First-principles data

| crystal | space group | theory | net moment [μB/atom] |
|---|---|---|---|
| Lu₃O₃(BO₃) | #176 | DFT-PBE | 0.00 |
| CaSnF₆ | #225 | r²SCAN+U | 0.00 |
| aluminum tribromide | #14 | DFT-r2SCAN | 0.00 |
| TlMnCrTe₂ | #119 | DFT-r2SCAN | 0.00 |
| KLi₂VO₄ | #121 | DFT-r2SCAN | 0.00 |
| Cs₂Pt₃S₄ | #69 | r²SCAN+rVV10 | 0.00 |
| BaMgGe | #187 | DFT-r2SCAN | 0.00 |
| KNbI3Br3 | R3m | r²SCAN+rVV10 | 0.00 |